{"compound": "TlAgTcCl6", "space_group": "P-31c", "method": "r²SCAN+rVV10", "absolute value of eQV_zz/h at the technetium nucleus [MHz]": 0.462, "highest Tc NQR frequency [MHz]": 0.071, "V_zz at the Cl nucleus [×10²¹ V/m²]": 14.3, "EFG asymmetry parameter η at the Cl site": 0.38, "absolute value of eQV_zz/h at the chlorine nucleus [MHz]": 28.2, "highest Cl NQR frequency [MHz]": 14.4}
{"compound": "Ca2Ni4AlGe3", "space_group": "P-4m2", "method": "r²SCAN", "absolute value of eQV_zz/h at the aluminum nucleus [MHz]": 5.47, "highest Al NQR frequency [MHz]": 1.64}
{"compound": "Li4CoH6", "space_group": "P4/mnc", "method": "r²SCAN", "absolute value of eQV_zz/h at the cobalt nucleus [MHz]": 4.91, "highest Co NQR frequency [MHz]": 1.05}
{"compound": "Sr2Pt4Ga3As", "space_group": "P-4m2", "method": "r²SCAN", "absolute value of eQV_zz/h at the arsenic nucleus [MHz]": 53.2, "highest As NQR frequency [MHz]": 26.6}
{"compound": "V2N", "space_group": "Pbcn", "method": "r²SCAN", "absolute value of eQV_zz/h at the nitrogen nucleus [MHz]": 0.096, "highest N NQR frequency [MHz]": 0.087}
{"compound": "BaGaH4I", "space_group": "C2/m", "method": "r²SCAN", "absolute value of eQV_zz/h at the gallium nucleus [MHz]": 22.0, "highest Ga NQR frequency [MHz]": 11.5, "V_zz at the I nucleus [×10²¹ V/m²]": -8.31, "EFG asymmetry parameter η at the I site": 0.31, "absolute value of eQV_zz/h at the iodine nucleus [MHz]": 138, "highest I NQR frequency [MHz]": 40.7}
{"compound": "Sr2CaSiO", "space_group": "P4/mmm", "method": "r²SCAN", "absolute value of eQV_zz/h at the calcium nucleus [MHz]": 4.76, "highest Ca NQR frequency [MHz]": 1.02, "V_zz at the Si nucleus [×10²¹ V/m²]": -1.78, "EFG asymmetry parameter η at the Si site": 0.00, "V_zz at the O nucleus [×10²¹ V/m²]": 1.52, "EFG asymmetry parameter η at the O site": 0.00}
{"compound": "BiGeTeO6", "space_group": "P-31c", "method": "r²SCAN", "absolute value of eQV_zz/h at the germanium nucleus [MHz]": 6.59, "highest Ge NQR frequency [MHz]": 1.10, "V_zz at the Te nucleus [×10²¹ V/m²]": 3.54, "EFG asymmetry parameter η at the Te site": 0.00, "V_zz at the O nucleus [×10²¹ V/m²]": -9.84, "EFG asymmetry parameter η at the O site": 0.39}
{"compound": "LaMoF6", "space_group": "C2/m", "method": "r²SCAN+U", "absolute value of eQV_zz/h at the molybdenum nucleus [MHz]": 3.79, "highest Mo NQR frequency [MHz]": 1.08}
{"compound": "ScZr2Al2", "space_group": "P4/mbm", "method": "r²SCAN", "absolute value of eQV_zz/h at the zirconium nucleus [MHz]": 41.6, "highest Zr NQR frequency [MHz]": 11.6, "V_zz at the Al nucleus [×10²¹ V/m²]": 1.80, "EFG asymmetry parameter η at the Al site": 0.04, "absolute value of eQV_zz/h at the aluminum nucleus [MHz]": 6.40, "highest Al NQR frequency [MHz]": 1.92}
{"compound": "La2MgAl7", "space_group": "P-4m2", "method": "r²SCAN", "absolute value of eQV_zz/h at the magnesium nucleus [MHz]": 5.39, "highest Mg NQR frequency [MHz]": 1.62}
{"compound": "Ca2CuZn", "space_group": "Amm2", "method": "r²SCAN", "absolute value of eQV_zz/h at the zinc nucleus [MHz]": 10.6, "highest Zn NQR frequency [MHz]": 2.88}
{"compound": "Zn2Ga2Al3", "space_group": "P-1", "method": "r²SCAN", "absolute value of eQV_zz/h at the gallium nucleus [MHz]": 6.00, "highest Ga NQR frequency [MHz]": 3.42}
{"compound": "InCl", "space_group": "Cmcm", "method": "r²SCAN+rVV10", "absolute value of eQV_zz/h at the chlorine nucleus [MHz]": 1.79, "highest Cl NQR frequency [MHz]": 0.962}
{"compound": "Ti2Mn2Sn", "space_group": "Cmmm", "method": "r²SCAN", "absolute value of eQV_zz/h at the manganese nucleus [MHz]": 27.6, "highest Mn NQR frequency [MHz]": 8.20, "V_zz at the Sn nucleus [×10²¹ V/m²]": 17.1, "EFG asymmetry parameter η at the Sn site": 0.93}
{"compound": "KCoTaS3", "space_group": "P2_1/m", "method": "r²SCAN", "absolute value of eQV_zz/h at the cobalt nucleus [MHz]": 39.2, "highest Co NQR frequency [MHz]": 8.19, "V_zz at the Ta nucleus [×10²¹ V/m²]": -11.5, "EFG asymmetry parameter η at the Ta site": 0.27, "absolute value of eQV_zz/h at the tantalum nucleus [MHz]": 878, "highest Ta NQR frequency [MHz]": 187}
{"compound": "TlHIBr", "space_group": "R3m", "method": "r²SCAN+rVV10", "absolute value of eQV_zz/h at the bromine nucleus [MHz]": 338, "highest Br NQR frequency [MHz]": 169}
{"compound": "C10H12CuN2O8S2", "space_group": "P2_1/c", "method": "r²SCAN+rVV10", "absolute value of eQV_zz/h at the copper nucleus [MHz]": 64.6, "highest Cu NQR frequency [MHz]": 32.3, "V_zz at the S nucleus [×10²¹ V/m²]": 0.38, "EFG asymmetry parameter η at the S site": 0.79, "absolute value of eQV_zz/h at the sulfur nucleus [MHz]": 0.639, "highest S NQR frequency [MHz]": 0.351}
{"compound": "Ca2Al3Ge", "space_group": "R-3m", "method": "r²SCAN", "absolute value of eQV_zz/h at the aluminum nucleus [MHz]": 7.07, "highest Al NQR frequency [MHz]": 2.01, "V_zz at the Ge nucleus [×10²¹ V/m²]": 6.27, "EFG asymmetry parameter η at the Ge site": 0.00, "absolute value of eQV_zz/h at the germanium nucleus [MHz]": 29.7, "highest Ge NQR frequency [MHz]": 4.95}
{"compound": "Hf2Cu2Sn", "space_group": "Cmmm", "method": "r²SCAN", "absolute value of eQV_zz/h at the copper nucleus [MHz]": 24.1, "highest Cu NQR frequency [MHz]": 13.1, "V_zz at the Sn nucleus [×10²¹ V/m²]": 15.4, "EFG asymmetry parameter η at the Sn site": 0.11}
{"compound": "C14H11ClF3N", "space_group": "P-1", "method": "r²SCAN+rVV10", "absolute value of eQV_zz/h at the chlorine nucleus [MHz]": 1.56, "highest Cl NQR frequency [MHz]": 0.805}
{"compound": "VNiGa", "space_group": "P-62m", "method": "r²SCAN", "absolute value of eQV_zz/h at the gallium nucleus [MHz]": 24.4, "highest Ga NQR frequency [MHz]": 12.2}
{"compound": "BaCa6V4O17", "space_group": "R-3m", "method": "r²SCAN", "absolute value of eQV_zz/h at the calcium nucleus [MHz]": 3.14, "highest Ca NQR frequency [MHz]": 0.670}
{"compound": "Ti2NiIr9", "space_group": "P4/mmm", "method": "r²SCAN", "absolute value of eQV_zz/h at the nickel nucleus [MHz]": 9.01, "highest Ni NQR frequency [MHz]": 4.50}